DFT-HSE06 predicts that MgCu2-type lanthanum dialuminide has a formation enthalpy of -0.6 eV/atom. In experiments on it, the formation enthalpy is -36 kcal/mol (298 K).